Calculated properties

We ran PBEsol on LiIr2NaO6 in R3, rhombohedral and found that its volume is 10.3 Å³/atom.
We ran SevenNet-l3i5 (machine-learned potential) on Mn5Pd in P-62m and found that its volume is 11.7 Å³/atom.
When BaAgCuPb2 in P4/nmm, tetragonal is calculated with PET-MAD-S 1.6 (machine-learned potential), the volume is 26.7 Å³/atom.
When MgTaPt6 in P4/mmm, tetragonal is calculated with EAM (force field), the volume is 15.8 Å³/atom.
We ran r²SCAN+D3(BJ) on PdNb2Se6 in C2/m, monoclinic (+0.75% biaxial strain in the (100) plane) and found that its volume is 22.0 Å³/atom.
We ran HSE12s on ZrMn6GaSi5 in P-6m2 (remark: doubtful) and found that its volume is 16.0 Å³/atom.
We ran r²SCAN+D3(BJ) on ruthenium tetroxide in C2/c, monoclinic (-1% biaxial strain in the (100) plane) and found that its volume is 14.3 Å³/atom.
We ran HSE06 on Hg8SeTe7 in Pmm2, orthorhombic and found that its volume is 34.6 Å³/atom.